Computed values

With LAK with a full core hole on r2SCAN geometries, we obtain for an O atom (neighbours Zn at 1.94 Å (which has 4 O), Zn at 1.96 Å (4 O), In at 2.00 Å (4 O); 3.72 Å from the defect) at an O vacancy (charge 0; the missing O was bonded to 1 In, 1 Ga and 1 Zn; nearest metals Zn at 1.7 Å, In at 1.7 Å, Ga at 2.8 Å, In at 3.1 Å and Ga at 3.3 Å) in amorphous InGaZnO4 of low density (5.24 g/cm³) (1 eV broadening, energy scale calibrated to ZnO's measured peak) (remark: not checked against measurements; a learned potential made the glass) an absorption cross-section at the only O K-edge peak of 1.04 Mb.